Calculated properties

gaseous BCl3(PH3), name: trichloro(phosphine)boron / binary-encounter-Bethe (BEB) theory on G0W0 levels//ωB97X-D3(BJ) (remark: not checked against measurements) / position of the maximum in the electron ionisation cross-section 66 eV
monoclinic Ga2O3, bromine incorporated on the oxygen sublattice (Br_O), charge +2, spin 1/2, on the O site with 3 Ga at a mean 1.91 Å, about C1 symmetry, nucleus: Ga with 6 O at 1.90 to 2.08 Å, 2.08 Å from the atom with the most spin / r²SCAN on HSE06 geometries (remark: this charge is never the stable one; the isotropic part lacks core polarization; in a test radical the isotropic part was over 25% off the all-electron value) / gallium-69 contact hyperfine constant -33.0 MHz / ⁶⁹Ga anisotropic hyperfine parameter b (A∥ = a + 2b) -0.77 MHz
3C-GaP, interstitial phosphorus (P_i), charge 0, Cs symmetry, local vibrational mode: the 2nd highest of 3 found about its light atoms / r2SCAN (remark: less sure, as it changed much with one k-point; may lie within the host's longitudinal optical band) / kinetic energy fraction of the mode localized on a P atom near the defect 0.24 / proportion of the vibrational mode's kinetic energy localised on the phosphorus of the defect 0.17 / proportion of the vibrational mode's kinetic energy localised on one phosphorus atom 2.10 Å from the defect's phosphorus 0.12 / mode KE fraction on one Ga (2.22 Å from defect P) 0.09
O2 Ru1 (space group P4_2/mnm, no. 136), interstitial phosphorus (P_i) diffusion, highest saddle point along the three-dimensional migration path, P with 5 O in its first coordination shell / r2SCAN (remark: run without spin, though r2SCAN would give the crystal moments; rough, from a coarse k-mesh) / relaxation volume 14.4 Å³
Hf1 O4 Zr1 (space group P2_1, no. 4), platinum incorporated on the hafnium sublattice (Pt_Hf), ordered alloy, at the chemical-potential limit that minimizes the defect formation energy, μ_Pt = 0 eV and μ_Hf = -9.21 eV referenced to the elements / r²SCAN with HSE06 band edges + a polaron self-interaction correction (remark: not checked against measurements) / formation energy in the +1 charge state with the Fermi level at the valence band maximum 0.22 eV
anatase TiO2, nitrogen-nitrogen pair (N_O–N_O), charge +2, Ci but nearly C2h symmetry, local vibrational mode: the only one, mainly a stretch of N-N / r2SCAN (remark: its lab check passed, but had no case like this) / change in harmonic vibrational wavenumber upon ¹⁵N labeling of both ¹⁴N atoms in the defect -52.8 1/cm
Ga vacancy with added H near the interface of pseudomorphic Al0.25Ga0.75N on GaN(0001), 4.2 Å into the Al0.25Ga0.75N from interface 1, the Ga face, (0001), of GaN against Al0.25Ga0.75N / r2SCAN (remark: one site in one model; the defect moves or rebonds away from this site; not checked against measurements) / binding energy of H relative to a free H atom (positive if bound), charge state +4 before and after binding 4.55 eV / binding energy of H relative to a free H atom (positive if bound), charge state +3 before and after binding 4.15 eV / binding energy of H relative to a free H atom (positive if bound), charge state +2 before and after binding 3.89 eV
the aqueous cleavage of the In-O bond of In(OH)2(H2O)-OSi(OH)3 (a cluster model of a silicate of In) by H2O2 (keeping its O-O bond), 3 further explicit waters, etchant at 1 mol/L, a path on which the metal first binds the new group / r²SCAN-D4/SMD//B3LYP-D4 (remark: this method missed its lab check; a structure keeps a stray imaginary mode; includes the metal's uptake of water; the metal may hold too few waters; forms with a further bridge, which can be much lower, were left out) / relative Gibbs energy of TS4 (In-O bond breaking, 25 °C, separated reactants set to zero) -10.4 kJ/mol